Computed values

* B1 ZrN(001), 4.6 Å film: PBEsol D(E) averaged from about 0.2 eV below to about 0.2 eV above EF 0.473 states/eV per atom
* Fe2Mn(010) (space group Cmmm), 8.0 Å film: PBE D(E) averaged from about 0.2 eV below to about 0.2 eV above EF 1.238 states/eV per atom, spin polarization around the Fermi energy 9.10 %
* PtCoGeSi(100) (space group P2_1), 14.3 Å film: LDA (remark: doubtful: the k-mesh, or the interpolation on it, may be too coarse) D(E) averaged from about 0.2 eV below to about 0.2 eV above EF 0.544 states/eV per atom
* MnBi, (10-10) film, about 11 Å thick, with P for the outermost Bi: PBE D(E) averaged from about 0.2 eV below to about 0.2 eV above EF 0.500 states/eV per atom, spin polarization around the Fermi energy -4.75 %, highest spin magnetic moment among all atomic sites 3.619 μB
* MgBC(11-20) (space group P-6m2), 7.1 Å film: PBE+D3(BJ) D(E) averaged from about 0.2 eV below to about 0.2 eV above EF 0.193 states/eV per atom
* IrVO4(100) (space group Cmmm), 9.4 Å film: LDA D(E) averaged from about 0.2 eV below to about 0.2 eV above EF 0.732 states/eV per atom
* Ru2FeSn (space group Fm-3m), (110) surface, 4.3 Å film: PBE D(E) averaged from about 0.2 eV below to about 0.2 eV above EF 1.397 states/eV per atom, spin polarization around the Fermi energy 22.51 %, highest spin magnetic moment among all atomic sites 2.786 μB
* Sn2Co(101) (space group I4/mcm), 8.2 Å film: r2SCAN D(E) averaged from about 0.2 eV below to about 0.2 eV above EF 0.637 states/eV per atom
* C54 TiGe2(001) (space group Fddd), 6.6 Å film: r2SCAN D(E) averaged from about 0.2 eV below to about 0.2 eV above EF 0.951 states/eV per atom
* Ti2Hf(11-20) (space group P-6m2), 11.6 Å film: PBEsol D(E) averaged from about 0.2 eV below to about 0.2 eV above EF 1.442 states/eV per atom
* Ti2CN(10-10) (space group P-3m1), 5.2 Å film: r2SCAN D(E) averaged from about 0.2 eV below to about 0.2 eV above EF 0.763 states/eV per atom
* PtCoO2 (space group R-3m): PBEsol (remark: doubtful) D(E) averaged from about 0.2 eV below to about 0.2 eV above EF 0.193 states/eV per atom, average vF 5.873 10⁵ m/s
* AlB2-type LuB2 (space group P6/mmm), (11-20) surface, 8.0 Å film: PBEsol (remark: doubtful) D(E) averaged from about 0.2 eV below to about 0.2 eV above EF 0.358 states/eV per atom
* Ta3Ga2 (space group P4/mbm): r2SCAN D(E) averaged from about 0.2 eV below to about 0.2 eV above EF 0.288 states/eV per atom
* ordered W0.5Mo0.5, (100) film, about 8 Å thick, with Re for the outermost Mo: PBE (remark: doubtful) D(E) averaged from about 0.2 eV below to about 0.2 eV above EF 1.144 states/eV per atom
* FeSb2, (001) film, about 8 Å thick: r2SCAN D(E) averaged from about 0.2 eV below to about 0.2 eV above EF 0.465 states/eV per atom, spin polarization around the Fermi energy -25.54 %, highest spin magnetic moment among all atomic sites 2.783 μB